{"compound": "amorphous In-Ga-Zn oxide (In:Ga:Zn = 1:3:6)", "system": "O atom (bonded to 4 Zn; 2.73 Å from the defect) at an O vacancy (charge +2; the missing O was bonded to 1 Ga and 3 Zn; nearest metals Zn at 1.7 Å, Ga at 2.3 Å, Ga at 2.6 Å, Zn at 2.8 Å and Zn at 2.8 Å)", "method": "LAK on r²SCAN geometries", "remark": "such values missed their lab check; a learned potential made the glass; includes a lasting rearrangement of the glass", "quadrupole coupling C_Q of ¹⁷O [MHz]": -1.51}
{"compound": "AlH(CH3)2 adsorbed on the CH3CH(CH3)O-precovered Al-terminated Al3Ti(110) surface (3.6 CH3CH(CH3)O/nm²)", "system": "1.4 nm² cell", "method": "r²SCAN+rVV10//rev-vdW-DF2", "remark": "the same calculation in rev-vdW-DF2 missed its lab check on clean surfaces; the layer rearranges into a higher form than its reference, and a lower one may exist; an adsorbed state may be short-lived", "adsorption energy (negative if bound) [eV]": -0.81}
{"compound": "zinc-blende AsGa", "space_group": "F-43m", "system": "Ga_As–H_i, net spin 0 μB at charge +1 and 1 μB at charge 0", "method": "DD-r²SCAN", "remark": "the spin is unsure", "transition level above valence band (+1/0) [eV]": 0.13, "transition level below conduction band (+1/0) [eV]": 1.22}
{"compound": "α-cristobalite SiO2(101) with 4.9 Q³ silanols/nm²", "system": "O atom (in C5H5MgO3; bonded to C and O; accepting an H bond from O; one of 2 alike) of the adsorbed product of the step O-Mg(C5H5)* + O3 → O-Mg(C5H5O3)* (earlier: MgCp2 binds at O-H and loses Cp as CpH), coverage 0.61 per nm²", "method": "r²SCAN ΔSCF on r²SCAN+rVV10 geometries", "remark": "not checked against measurements; the product may have lower forms", "initial-state part of the O 1s shift (relative to O bonded to O in gaseous O3) [eV]": -1.45}
{"compound": "the reaction Ni(tmeda)Cl* + Al(CH3)3Cl* → Ni(tmeda)(CH3)Cl* + Al(CH3)2Cl* on Al-terminated Ni2Al3(10-11)", "system": "tmeda: tetramethylethylenediamine", "method": "harmonic transition-state theory on r²SCAN+rVV10//rev-vdW-DF2", "remark": "the same calculation in rev-vdW-DF2 missed its lab check on barriers; a bond is so stretched that an adsorbate may be little more than its pieces", "log10 of the backward rate constant in s⁻¹ (300 °C, per site at unit coverages)": 2.4}
{"compound": "non-crystalline In–Ga–Zn oxide with [In]:[Ga]:[Zn] = 1:3:2", "system": "O atom (bonded to 2 In and 2 Zn; 3.60 Å from the defect) at interstitial H (charge +1; as a hydroxyl; nearest metals Zn at 2.4 Å, In at 2.5 Å, Zn at 2.6 Å, Ga at 2.8 Å and Zn at 3.5 Å)", "method": "r²SCAN", "remark": "not checked against measurements; a learned potential made the glass; without the cell's charged background, about 0.2 eV higher per unit of positive charge; with the core hole its sign may differ", "initial-state O 1s binding-energy shift (relative to its element's mean in the defect-free film) [eV]": -0.38, "initial-state O 1s binding-energy shift (relative to the same atom without the defect) [eV]": 0.15}
{"compound": "HfO2 on Si(001) with an interfacial SiO2 layer", "system": "O atom (bonded to 3 Hf at 1.99 to 2.68 Å; 2.5 Å from the defect's centre; 3.3 Å into the amorphous HfO2 from the SiO2/HfO2 interface nearest the channel's upper face) at an O vacancy (charge 0; 1.6 Å into the amorphous HfO2 from the SiO2/HfO2 interface nearest the channel's upper face) in a stack", "method": "HSE", "remark": "one small model of the interface; atoms move off their sites; the defect has rebonded away from its first site", "intrinsic-atomic-orbital (IAO) charge of O (ground state) [e]": -0.78}
{"compound": "bare tetragonal SrTiO3(001), TiO2-ended, after 0.8 O per nm² were each replaced by 2 Cl", "system": "1.21 nm² cell", "method": "r²SCAN+rVV10", "mean Bader charge before the modification (surface Ti bonded to 1 Cl of the added atoms) [e]": 2.29, "mean Bader charge after the modification (surface Ti bonded to 1 Cl of the added atoms) [e]": 2.26, "mean length of the intact back bonds to O before the modification (surface Ti bonded to 1 Cl of the added atoms) [Å]": 1.926, "mean length of the intact back bonds to O after the modification (surface Ti bonded to 1 Cl of the added atoms) [Å]": 1.930}
{"compound": "V_O + H near the interface of amorphous Al2O3 on beta-Ga2O3(-201)", "system": "5.0 Å into the amorphous Al2O3 from interface 1", "method": "HISS", "remark": "one site in one model; not checked against measurements", "binding energy (positive if bound) relative to a free H atom (charge +1 before and after) [eV]": 3.86, "binding energy (positive if bound) relative to a free H atom (Fermi level at the CBM of β-Ga2O3) [eV]": 3.33}
{"compound": "the gas-phase reaction Hf(CH3O)(MeCp)2(CH3) + HOSiH2OSiH2OH → Hf(OSiH2OSiH2OH)(CH3O)(MeCp)(CH3) + MeCpH", "system": "path: direct proton transfer from the second OH; second reactant: a molecular model of a pair of neighbouring silanols; surface modeled: silica; MeCpH: 1-methylcyclopentadiene", "method": "r²SCAN-D4//ωB97X-D3(BJ)", "remark": "not checked against measurements; part of the path wasn't followed, so the barrier may be higher", "transition-state enthalpy at 298 K (relative to the separated reactants, singlet path, step 1 of 2) [kJ/mol]": 7.2}
{"compound": "atomic I adsorbed on Si-terminated NbSi2(10-12) precovered with 7.8 CH3O per nm²", "system": "1.53 nm² cell", "method": "rev-vdW-DF2", "remark": "the surface itself rearranges", "shortest bond from adsorbate I to surface Si [Å]": 2.95, "shortest bond from adsorbate I to surface Nb [Å]": 2.99}
{"compound": "a single Pt adatom on Cu(110) under 3% of biaxial compression", "method": "RPBE", "remark": "not checked against measurements; the adatom is metastable, as it's lower once it enters or rearranges the surface", "hopping diffusion barrier in the easiest direction [eV]": 0.439, "hopping diffusion barrier in the second easiest direction [eV]": 1.692, "barrier for exchange with a surface atom [eV]": 0.158}
{"compound": "non-crystalline silicon oxycarbide containing 9 atom % C but no H (simulation cell Si42C10O64)", "system": "reaction Si-C + CH3OH → Si-OCH3 + H-C of one molecule with one Si-C bond, at one 1.93 Å bond picked as typical, with the attacked Si bonded to 2 O and 2 C, and the leaving C to 4 Si at angles of 109°, 113° and 117° to the bond", "method": "transition-state theory on r²SCAN+rVV10", "remark": "not checked against measurements; the glass is a bond-switching model; other bonds change too; no tunnelling or back reaction", "log10 of the rate per bond in s⁻¹ (in equilibrium with the gas at 1 bar, 400 °C)": -20.5, "log10 of the rate per bond in s⁻¹ (in equilibrium with the gas at 1 bar, 900 °C)": -10.2}
{"compound": "cubic ordered Ga0.25Al0.75P", "space_group": "P-43m", "system": "Ir_Ga, an ordered alloy, with the pure elements as reservoirs", "method": "rev-vdW-DF2 with HSE06 band edges", "remark": "not checked against measurements", "formation energy with Fermi level in mid gap [eV]": 2.41, "most stable charge with Fermi level in mid gap [e]": 0.00}
{"compound": "amorphous oxide of Ga and Zn in the atomic ratio 2:1", "system": "Ga atom (bonded to 4 O; 3.48 Å from the defect) at interstitial H (charge -1; as H on metal; nearest metals Zn at 1.7 Å, Ga at 1.7 Å, Ga at 2.8 Å, Ga at 3.0 Å and Ga at 3.4 Å)", "method": "r²SCAN", "remark": "not checked against measurements; a learned potential made the glass; usually not the lowest form at this charge; without the cell's charged background, about 0.2 eV higher per unit of positive charge; with the core hole its sign may differ", "initial-state Ga 1s binding-energy shift (relative to its element's mean in the defect-free film) [eV]": -0.30, "initial-state Ga 1s binding-energy shift (relative to the same atom without the defect) [eV]": -0.23}
{"compound": "monoclinic O2Zr", "space_group": "P21/c", "system": "Te_O, charge +1, spin 1/2, on the O site with 3 Zr at a mean 2.09 Å, about C1 symmetry, nucleus: O with 4 Zr at 2.18 to 2.30 Å and 1 O at 2.51 Å, 2.88 Å from the atom with the most spin", "method": "r²SCAN on HSE06 geometries", "remark": "this charge is never the stable one; in a test radical the isotropic part was over 25% off the all-electron value", "isotropic ¹⁷O hyperfine coupling a [MHz]": -30.1, "axial ¹⁷O hyperfine coupling b (A∥ = a + 2b) [MHz]": -7.23}
{"compound": "reaction Mo(CH2CHCH2)Cp(CO)2* → MoCp(CO)2* + CH2CHCH2* on Mo(321) precovered with 1.8 CH2CHCH2 per nm²", "system": "1.67 nm² cell", "method": "harmonic transition-state theory on optB88-vdW//rev-vdW-DF2", "remark": "the same calculation in rev-vdW-DF2 missed its lab check on clean surfaces' barriers; the layer rearranges into a higher form than its reference, and a lower one may exist; an adsorbate's ring lies on the surface, and has nearly left its metal; the barrier may be far too high, as the path may not begin at the reactant's lowest pose; the search may have missed a lower arrangement of the layer; the saddle is mainly another motion than the bond's breaking; may be too fast, as any rise to the separated fragments isn't counted", "log10 of the forward rate constant in s⁻¹ (200 °C)": 1.5, "log10 of the forward rate constant in s⁻¹ (300 °C)": 3.6, "log10 of the forward rate constant in s⁻¹ (400 °C)": 5.0}
{"compound": "θ-TaN", "space_group": "P-6m2", "system": "Ag on Ta's site next to a vacancy of Ta, in the lowest form on its migration path", "method": "RPBE", "remark": "not checked against measurements", "lowest principal value of the elastic dipole (positive if it expands the crystal) [eV]": -18.8, "middle principal value of the elastic dipole (positive if it expands the crystal) [eV]": 5.7, "highest principal value of the elastic dipole (positive if it expands the crystal) [eV]": 6.4}
{"compound": "4H-SiC", "space_group": "P63mc", "system": "Mg on Si's site next to N on C's site, 4H polytype, charge -1, on the Si site with 4 C at 1.88 to 1.89 Å and the C site with 4 Si at 1.88 to 1.90 Å, atom: Si with 1 N at 1.82 Å and 3 C at 1.87 to 1.88 Å, 1.8 Å from the defect", "method": "r²SCAN", "Bader charge of Si (ground state) [e]": 2.79, "change in the Bader charge of Si (from the perfect crystal) [e]": 0.05}
{"compound": "dissociation of adsorbed (CH3)2NNH2 into adsorbed CH3N(CH2)NH2 and H on Co(0001)", "method": "harmonic transition-state theory on rev-vdW-DF2", "remark": "this method missed its lab check on barriers", "log10 of the forward rate constant in s⁻¹ (200 °C)": 5.8, "log10 of the forward rate constant in s⁻¹ (300 °C)": 7.0, "log10 of the forward rate constant in s⁻¹ (400 °C)": 7.9, "log10 of the backward rate constant in s⁻¹ (300 °C, per site at unit coverages)": 4.9, "log10 of the reaction probability per collision from the gas (300 °C)": -0.2}
{"compound": "aqueous-phase scission of the silicon–oxygen bond in SiF3-OSiH3 (a molecular model for SiO2) by H3PO4", "system": "1 further explicit water, etchant at 1 mol/L, an alternative to the lowest path found, associative path", "method": "LC-ωPBE-D3(BJ)/SMD//B3LYP-D4", "remark": "this method missed its lab check", "Gibbs energy barrier at 25 °C (largest rise from the reactants or any minimum reached first) [kJ/mol]": 56.7}
{"compound": "SiO2/4H-SiC(11-20) stack", "system": "Si atom (bonded to 3 O at 1.61 to 1.67 Å and 1 Si at 2.37 Å; 1.1 Å from the defect's centre; 2.1 Å into the amorphous SiO2 from the interface) at an O vacancy (charge -2; 2.0 Å into the amorphous SiO2 from the interface) in a stack", "method": "PBEsol ΔSCF on HSE06 geometries", "remark": "atoms' shifts narrowly missed their lab check; one small model of the interface; its carriers may lie in a trap of the stack's own; the defect has rebonded away from its first site; the frozen core made Si's shifts 12% too large in test molecules; not converged with the cell's size", "core-level Si 2p binding-energy shift (relative to the same atom without the defect) [eV]": -2.56, "initial-state part of the Si 2p shift (relative to the same atom without the defect) [eV]": -2.25}
{"compound": "a-InGaZnO4 at a low density of 5.53 g/cm³", "system": "Zn atom (neighbours O at 1.96, 1.97, 2.04 and 2.05 Å; nearest metal In at 3.13 Å; 5.34 Å from the defect) at an O vacancy holding one H (charge 0; as H on metal; the missing O was bonded to 2 In and 1 Ga; nearest metals In at 1.7 Å, In at 2.1 Å, Ga at 2.9 Å, Zn at 3.0 Å and Ga at 3.1 Å)", "method": "LAK on r²SCAN geometries", "remark": "a learned potential made the glass; it may ionize in a larger cell; this form is never the stable one in HSE06", "net s spin on the atom (in its PAW sphere) [electrons]": 0.003, "net p spin on the atom (in its PAW sphere) [electrons]": 0.003, "net d spin on the atom (in its PAW sphere) [electrons]": 0.002}
{"compound": "gaseous AlCl3(NCMe)", "system": "name: (acetonitrile)trichloroaluminium", "method": "G0W0@ωB97X-D3(BJ)//ωB97X-D3(BJ)", "remark": "not checked against measurements", "binding energy of occupied level 2 (counted from the highest, with levels of like energy grouped) [eV]": 11.2, "binding energy of occupied level 3 (counted from the highest, with levels of like energy grouped) [eV]": 11.6, "binding energy of occupied level 4 (counted from the highest, with levels of like energy grouped) [eV]": 12.8, "binding energy of occupied level 5 (counted from the highest, with levels of like energy grouped) [eV]": 14.1, "binding energy of occupied level 6 (counted from the highest, with levels of like energy grouped) [eV]": 15.0, "binding energy of occupied level 7 (counted from the highest, with levels of like energy grouped) [eV]": 17.9}
{"compound": "an extra Hf atom in amorphous Cu50Zr50", "system": "relaxed from the largest voids, mean over sites", "method": "PBEsol on r²SCAN geometries", "remark": "not checked against measurements; a learned potential made the glass", "solution energy (against bulk Hf) [eV]": 0.77}
{"compound": "orthorhombic CMo2", "space_group": "Pbcn", "system": "interstitial B (B_i) diffusion, at the highest saddle for diffusion within the (010) plane, B next to 1 C, host C displaced off the lattice sites", "method": "r²SCAN", "shortest B-C distance [Å]": 1.65, "distance of B from the nearest ideal C site (a vacated one) [Å]": 0.22}
{"compound": "HfO2", "space_group": "Pca21", "system": "Al on Hf's site next to N on O's site, charge +3, spin 1/2, on the O site with 3 Hf at a mean 2.10 Å, about C1 symmetry, nucleus: O with 1 N at 1.32 Å and 2 Hf at 2.16 to 2.52 Å, 1.32 Å from the atom with the most spin", "method": "HSE", "remark": "the electron may be partly the host's own", "isotropic ¹⁷O hyperfine coupling a [MHz]": -23.6, "axial ¹⁷O hyperfine coupling b (A∥ = a + 2b) [MHz]": -41.2, "quadrupole coupling eQVzz/h of ¹⁷O [MHz]": -11.6, "field-gradient asymmetry η": 0.33, "net spin on the atom (in its Voronoi cell) [electrons]": 0.225, "net s spin on the atom (in its PAW sphere) [electrons]": 0.004}
{"compound": "tetragonal AlN2Ti", "space_group": "I41/amd", "system": "interstitial S (S_i) diffusion, at rest S takes a site of N and pushes that atom out", "method": "r²SCAN", "remark": "not checked against measurements; the small cell strains the interstitial, raising its energy; the small cell strains the saddle, raising its energy; a lower path may have been missed; by separate channels that join only at a higher energy", "migration barrier for diffusion within the (001) plane (without zero-point energy) [eV]": 3.56, "migration barrier for diffusion within the (001) plane (with zero-point energy) [eV]": 3.56}
{"compound": "O vacancy near the interface of SiO2-on-Si(001) (structure model 3)", "system": "0.4 Å into the amorphous SiO2 from interface 1, at a site bonded to 2 Si", "method": "r²SCAN", "remark": "one site in one model; one charge is only metastable; the same calculation in HSE06 missed its lab check", "transition level above valence band of Si (+2/0) [eV]": -1.34, "transition level above valence band of Si (+1/0) [eV]": -2.68}
{"compound": "initially clean diamond(100)-(2×1) with symmetric dimers after adsorption of 11.9 Cl atoms per nm²", "system": "reaction Cl(g) → Cl(surface), 1.01 nm² cell", "method": "r²SCAN+rVV10", "remark": "this method missed its lab check on metals; r2SCAN+rVV10's magnetism here may be an artefact", "mean reaction energy (from zero up to this coverage) [eV]": -2.79}
{"compound": "amorphous oxide of In and Ga in the atomic ratio 2:1", "system": "O atom (bonded to 2 In and 1 Ga; 1.52 Å from the defect) at an O vacancy holding two H (charge +2; as one H on metal and a hydroxyl; the missing O was bonded to 1 In and 2 Ga; nearest metals Ga at 1.8 Å, Ga at 2.0 Å, In at 2.6 Å, In at 3.3 Å and In at 3.3 Å)", "method": "r²SCAN", "remark": "not checked against measurements; a learned potential made the glass; includes a lasting rearrangement of the glass; without the cell's charged background, about 0.2 eV higher per unit of positive charge; with the core hole its sign may differ", "initial-state O 1s binding-energy shift (relative to its element's mean in the defect-free film) [eV]": 0.41, "initial-state O 1s binding-energy shift (relative to the same atom without the defect) [eV]": 0.47}
{"compound": "ZrSiO4", "space_group": "I41/amd", "system": "Al on Si's site next to interstitial H, charge -1, spin 1/2, about C1 symmetry, nucleus: O with 1 Si at 1.61 Å and 2 Zr at 2.21 to 2.22 Å, 2.22 Å from the atom with the most spin", "method": "r²SCAN on HSE06 geometries", "remark": "this charge is never the stable one; in a test radical the isotropic part was over 25% off the all-electron value", "isotropic ¹⁷O hyperfine coupling a [MHz]": 2.62, "axial ¹⁷O hyperfine coupling b (A∥ = a + 2b) [MHz]": -0.68}